reaction Ru(acac)3(g) + 4 SiH2I2(g) → RuSi(s) + SiI4(g) + 3 CH3CHO(g) + 2 CH3CCH(g) + 2 SiI2(g) + 3 CO(g) + 9/2 H2(g), acac: acetylacetonate by optB88-vdW//rev-vdW-DF2 (remark: this method missed its lab check, putting depositions too far uphill) => electronic energy of reaction 9.81 eV, reaction free energy at 200 °C with each gas at 1 bar 1.23 eV, reaction free energy at 300 °C with each gas at 1 bar -0.35 eV, reaction free energy at 400 °C with each gas at 1 bar -1.93 eV
reaction 1/2 [NiCl2]2(g) + Si3H8(g) → NiSi2(s) + SiCl2(g) + 4 H2(g) by RPBE//rev-vdW-DF2 (remark: this method missed its lab check, putting depositions too far uphill) => electronic energy of reaction -1.87 eV, reaction free energy at 200 °C with each gas at 1 bar -3.66 eV, reaction free energy at 300 °C with each gas at 1 bar -3.99 eV, reaction free energy at 400 °C with each gas at 1 bar -4.32 eV
the reaction Mo(N(CH3)2)4(g) + 2/3 Si3H8(g) → MoSi2(s) + 4 CH3NCH2(g) + 14/3 H2(g) by r2SCAN+rVV10//rev-vdW-DF2 (remark: this method missed its lab check, putting depositions too far uphill) => electronic energy of reaction 1.76 eV, reaction free energy at 200 °C with each gas at 1 bar -3.34 eV, reaction free energy at 300 °C with each gas at 1 bar -4.24 eV, reaction free energy at 400 °C with each gas at 1 bar -5.15 eV
overall reaction Ru(CO)5(g) + 5 O3(g) → Ru(s) + 5 CO2(g) + 5 O2(g) by rev-vdW-DF2 (remark: this method missed its lab check, putting depositions too far uphill) => electronic energy of reaction -19.11 eV, reaction free energy at 200 °C with each gas at 1 bar -21.23 eV, reaction free energy at 300 °C with each gas at 1 bar -21.70 eV, reaction free energy at 400 °C with each gas at 1 bar -22.15 eV
reaction Ir(acac)3(g) + 9/2 H2(g) → Ir(s) + 3 CH3CHCH2(g) + 3 CH2CO(g) + 3 H2O(g), acac: acetylacetonate by r2SCAN+rVV10//rev-vdW-DF2 (remark: this method missed its lab check, putting depositions too far uphill) => electronic energy of reaction 3.05 eV, reaction free energy at 200 °C with each gas at 1 bar -0.53 eV, reaction free energy at 300 °C with each gas at 1 bar -1.32 eV, reaction free energy at 400 °C with each gas at 1 bar -2.09 eV
the reaction TiBr4(g) + 3 Al(CH3)3(g) → Al3Ti(s) + 5/2 C2H6(g) + 4 CH3Br(g) by optB88-vdW//rev-vdW-DF2 (remark: this method missed its lab check, putting depositions too far uphill) => electronic energy of reaction 2.79 eV, reaction free energy at 200 °C with each gas at 1 bar 2.51 eV, reaction free energy at 300 °C with each gas at 1 bar 2.40 eV, reaction free energy at 400 °C with each gas at 1 bar 2.31 eV
reaction Rh(C2H4)2(acac)(g) + 3/4 CH3OH(g) → Rh(s) + 2 C2H4(g) + 3/2 C2H2(g) + 11/4 CO(g) + 7/2 H2(g), acac: acetylacetonate by rev-vdW-DF2 (remark: this method missed its lab check, putting depositions too far uphill) => electronic energy of reaction 8.06 eV, reaction free energy at 200 °C with each gas at 1 bar 1.42 eV, reaction free energy at 300 °C with each gas at 1 bar 0.27 eV, reaction free energy at 400 °C with each gas at 1 bar -0.88 eV
the reaction Ru(cod)(CO)3(g) → Ru(s) + 13/2 C(s) + 3/2 CO2(g) + 3 CH4(g), cod: 1,5-cyclooctadiene by rev-vdW-DF2 (remark: this method missed its lab check, putting depositions too far uphill) => electronic energy of reaction -4.50 eV, reaction free energy at 200 °C with each gas at 1 bar -6.75 eV, reaction free energy at 300 °C with each gas at 1 bar -7.18 eV, reaction free energy at 400 °C with each gas at 1 bar -7.59 eV
reaction 2 Ni(acac)2(g) + 1/2 Si2Cl6(g) + 7/2 H2(g) → Ni2Si(s) + 4 CH3C(O)CHCCH2(g) + 3 HCl(g) + 4 H2O(g), acac: acetylacetonate by rev-vdW-DF2 (remark: this method missed its lab check, putting depositions too far uphill) => electronic energy of reaction 7.35 eV, reaction free energy at 200 °C with each gas at 1 bar 2.42 eV, reaction free energy at 300 °C with each gas at 1 bar 1.43 eV, reaction free energy at 400 °C with each gas at 1 bar 0.46 eV
the reaction 3/2 [RhCl(CO)2]2(g) + 11/4 Si2H6(g) → Rh3Si4(s) + 3/2 SiCl2(g) + 6 CO(g) + 33/4 H2(g) by rev-vdW-DF2 (remark: this method missed its lab check, putting depositions too far uphill) => electronic energy of reaction -1.46 eV, reaction free energy at 200 °C with each gas at 1 bar -8.81 eV, reaction free energy at 300 °C with each gas at 1 bar -10.18 eV, reaction free energy at 400 °C with each gas at 1 bar -11.55 eV
reaction Mo(CH2CHCH2)Cp(CO)2(g) + 8 NH3(g) → Mo(s) + 8 HCN(g) + 2 CO(g) + 13 H2(g) by RPBE//rev-vdW-DF2 (remark: this method missed its lab check, putting depositions too far uphill) => electronic energy of reaction 17.33 eV, reaction free energy at 200 °C with each gas at 1 bar 5.17 eV, reaction free energy at 300 °C with each gas at 1 bar 3.28 eV, reaction free energy at 400 °C with each gas at 1 bar 1.36 eV
the reaction Co(acac)2(g) + 2/3 Si3H8(g) → CoSi2(s) + 2 CH3CCH(g) + 2 HCHO(g) + 2 CO(g) + 11/3 H2(g), acac: acetylacetonate by rev-vdW-DF2 (remark: this method missed its lab check, putting depositions too far uphill) => electronic energy of reaction 6.56 eV, reaction free energy at 200 °C with each gas at 1 bar 0.27 eV, reaction free energy at 300 °C with each gas at 1 bar -0.87 eV, reaction free energy at 400 °C with each gas at 1 bar -2.00 eV
the reaction 2 Ru(chd)(CO)3(g) + 3 SiH2I2(g) → Ru2Si3(s) + 2 chd(g) + 6 CO(g) + 3 H2(g) + 3 I2(g), chd: 1,3-cyclohexadiene by rev-vdW-DF2 (remark: this method missed its lab check, putting depositions too far uphill) => electronic energy of reaction 6.04 eV, reaction free energy at 200 °C with each gas at 1 bar -0.03 eV, reaction free energy at 300 °C with each gas at 1 bar -1.19 eV, reaction free energy at 400 °C with each gas at 1 bar -2.33 eV
reaction 1/2 Ni2Si(s) + Si2Cl6(g) → NiSi(s) + 3/2 SiCl4(g) by r2SCAN+rVV10//rev-vdW-DF2 (remark: not checked against measurements) => electronic energy of reaction -0.32 eV, reaction free energy at 200 °C with each gas at 1 bar -0.58 eV, reaction free energy at 300 °C with each gas at 1 bar -0.62 eV, reaction free energy at 400 °C with each gas at 1 bar -0.66 eV
reaction 5 Nb(CH3)3Cl2(g) + 3/2 Si2Cl6(g) + 17 H2(g) → Nb5Si3(s) + 15 CH4(g) + 19 HCl(g) by RPBE//rev-vdW-DF2 (remark: this method missed its lab check, putting depositions too far uphill) => electronic energy of reaction -6.68 eV, reaction free energy at 200 °C with each gas at 1 bar -11.29 eV, reaction free energy at 300 °C with each gas at 1 bar -12.49 eV, reaction free energy at 400 °C with each gas at 1 bar -13.62 eV
reaction 3 Al(CH3)3(g) + NiCl2(g) → NiAl(s) + 2 Al(CH3)2Cl(g) + 5 CH3(g) by RPBE//rev-vdW-DF2 (remark: this method missed its lab check, putting depositions too far uphill) => electronic energy of reaction 3.81 eV, reaction free energy at 200 °C with each gas at 1 bar 1.62 eV, reaction free energy at 300 °C with each gas at 1 bar 1.25 eV, reaction free energy at 400 °C with each gas at 1 bar 0.88 eV
overall reaction WBr5(g) + (13/4) SiH2Cl2(g) = WSi2(s) + (5/4) SiBr4(g) + (13/2) HCl(g) by rev-vdW-DF2 (remark: this method missed its lab check, putting depositions too far uphill) => electronic energy of reaction 0.99 eV, reaction free energy at 200 °C with each gas at 1 bar -0.93 eV, reaction free energy at 300 °C with each gas at 1 bar -1.30 eV, reaction free energy at 400 °C with each gas at 1 bar -1.68 eV
reaction Sc(Me-amd)Cp2(g) + 2 [AlI3]2(g) + 5 H2(g) → Al3Sc(s) + AlCp(g) + CpH(g) + CH3NCCH2(g) + HCN(g) + 12 HI(g), Me-amd: N,N'-dimethylacetamidinate by RPBE//rev-vdW-DF2 (remark: this method missed its lab check, putting depositions too far uphill) => electronic energy of reaction 17.43 eV, reaction free energy at 200 °C with each gas at 1 bar 10.79 eV, reaction free energy at 300 °C with each gas at 1 bar 9.59 eV, reaction free energy at 400 °C with each gas at 1 bar 8.41 eV
the reaction 31 NiCp(NO)(g) + 6 Si2Cl6(g) + 67/2 H2(g) → Ni31Si12(s) + 31 CpH(g) + 31 NO(g) + 36 HCl(g) by optB88-vdW//rev-vdW-DF2 (remark: this method missed its lab check, putting depositions too far uphill) => electronic energy of reaction 38.41 eV, reaction free energy at 200 °C with each gas at 1 bar 15.57 eV, reaction free energy at 300 °C with each gas at 1 bar 10.74 eV, reaction free energy at 400 °C with each gas at 1 bar 6.04 eV
reaction TaCl5(g) + 13/2 Si2Cl6(g) → TaSi2(s) + 11 SiCl4(g) by rev-vdW-DF2 (remark: this method missed its lab check, putting depositions too far uphill) => electronic energy of reaction -1.70 eV, reaction free energy at 200 °C with each gas at 1 bar -3.48 eV, reaction free energy at 300 °C with each gas at 1 bar -3.80 eV, reaction free energy at 400 °C with each gas at 1 bar -4.10 eV
reaction 3 Ir(CH2CHCH2)(CO)3(g) + 5/2 Si2H6(g) → Ir3Si5(s) + 3 CH3CHCH2(g) + 9 CO(g) + 6 H2(g) by rev-vdW-DF2 (remark: this method missed its lab check, putting depositions too far uphill) => electronic energy of reaction -1.93 eV, reaction free energy at 200 °C with each gas at 1 bar -9.88 eV, reaction free energy at 300 °C with each gas at 1 bar -11.43 eV, reaction free energy at 400 °C with each gas at 1 bar -12.95 eV
reaction 2 Ru(acac)3(g) + 21/2 [AlH(CH3)2]2(g) → Ru2Al3(s) + 4 AlH2(acac)(g) + 14 Al(CH3)3(g) + 2 Hacac(g) + 11/2 H2(g), Hacac: acetylacetone (enol), acac: acetylacetonate by rev-vdW-DF2 (remark: this method missed its lab check, putting depositions too far uphill) => electronic energy of reaction -3.19 eV, reaction free energy at 200 °C with each gas at 1 bar -13.64 eV, reaction free energy at 300 °C with each gas at 1 bar -15.64 eV, reaction free energy at 400 °C with each gas at 1 bar -17.63 eV
reaction 1/2 CoSi(s) + Si2Cl6(g) → 1/2 CoSi2(s) + 3/2 SiCl4(g) by rev-vdW-DF2 (remark: not checked against measurements) => electronic energy of reaction -0.19 eV, reaction free energy at 200 °C with each gas at 1 bar -0.46 eV, reaction free energy at 300 °C with each gas at 1 bar -0.50 eV, reaction free energy at 400 °C with each gas at 1 bar -0.55 eV
reaction Ti(C6H6)2(g) + Al(CH3)3(g) → TiAl(s) + 2 C6H6(g) + 3/4 C2H4(g) + 3/2 CH4(g) by optB88-vdW//rev-vdW-DF2 (remark: this method missed its lab check, putting depositions too far uphill) => electronic energy of reaction -0.88 eV, reaction free energy at 200 °C with each gas at 1 bar -1.97 eV, reaction free energy at 300 °C with each gas at 1 bar -2.20 eV, reaction free energy at 400 °C with each gas at 1 bar -2.43 eV
the reaction 3 RhSi(s) + SiH4(g) → Rh3Si4(s) + 2 H2(g) by r2SCAN+rVV10//rev-vdW-DF2 (remark: not checked against measurements) => electronic energy of reaction -0.26 eV, reaction free energy at 200 °C with each gas at 1 bar -0.77 eV, reaction free energy at 300 °C with each gas at 1 bar -0.87 eV, reaction free energy at 400 °C with each gas at 1 bar -0.97 eV
reaction Ti(CH3)2Cp2(g) + 2 SiCl4(g) + 8 H2(g) → TiSi2(s) + 6 C2H4(g) + 8 HCl(g) by r2SCAN+rVV10//rev-vdW-DF2 (remark: this method missed its lab check, putting depositions too far uphill) => electronic energy of reaction 7.57 eV, reaction free energy at 200 °C with each gas at 1 bar 4.96 eV, reaction free energy at 300 °C with each gas at 1 bar 4.32 eV, reaction free energy at 400 °C with each gas at 1 bar 3.71 eV
reaction 3 Mo(PF3)6(g) + SiH3CH3(g) → Mo3Si(s) + 18 PF3(g) + H2(g) + CH4(g) by RPBE//rev-vdW-DF2 (remark: this method missed its lab check, putting depositions too far uphill) => electronic energy of reaction 3.97 eV, reaction free energy at 200 °C with each gas at 1 bar -9.63 eV, reaction free energy at 300 °C with each gas at 1 bar -12.19 eV, reaction free energy at 400 °C with each gas at 1 bar -14.71 eV
reaction 2 IrSi(s) + IrCp(CO)2(g) → Ir3Si(s) + SiO2(s) + 23/4 C(s) + 5/4 CH4(g) by rev-vdW-DF2 (remark: this method missed its lab check, putting depositions too far uphill) => electronic energy of reaction -7.31 eV, reaction free energy at 200 °C with each gas at 1 bar -6.77 eV, reaction free energy at 300 °C with each gas at 1 bar -6.66 eV, reaction free energy at 400 °C with each gas at 1 bar -6.54 eV
reaction 2 NiAl(s) + Al(CH3)3(g) → Ni2Al3(s) + 3/4 C(s) + 9/4 CH4(g) by rev-vdW-DF2 (remark: this method missed its lab check, putting depositions too far uphill) => electronic energy of reaction -1.76 eV, reaction free energy at 200 °C with each gas at 1 bar -2.04 eV, reaction free energy at 300 °C with each gas at 1 bar -2.10 eV, reaction free energy at 400 °C with each gas at 1 bar -2.16 eV
reaction 2 Al(CH3)2Cl(g) + 1/3 [CuI]3(g) → Cu(s) + Al(CH3)2I(g) + Al(CH3)Cl2(g) + CH3(g) by rev-vdW-DF2 (remark: this method missed its lab check, putting depositions too far uphill) => electronic energy of reaction 1.01 eV, reaction free energy at 200 °C with each gas at 1 bar 0.57 eV, reaction free energy at 300 °C with each gas at 1 bar 0.49 eV, reaction free energy at 400 °C with each gas at 1 bar 0.42 eV
reaction 2 MoSi2(s) + MoH2Cp2(g) → 3 MoC(s) + 4 SiC(s) + 3 CH4(g) by rev-vdW-DF2 (remark: this method missed its lab check, putting depositions too far uphill) => electronic energy of reaction -5.44 eV, reaction free energy at 200 °C with each gas at 1 bar -6.57 eV, reaction free energy at 300 °C with each gas at 1 bar -6.76 eV, reaction free energy at 400 °C with each gas at 1 bar -6.95 eV
overall reaction IrF6(g) + (4/5) Si2H6(g) = IrSi(s) + (3/5) SiHF3(g) + (21/5) HF(g) by optB88-vdW//rev-vdW-DF2 (remark: this method missed its lab check, putting depositions too far uphill) => electronic energy of reaction -9.54 eV, reaction free energy at 200 °C with each gas at 1 bar -11.23 eV, reaction free energy at 300 °C with each gas at 1 bar -11.62 eV, reaction free energy at 400 °C with each gas at 1 bar -12.02 eV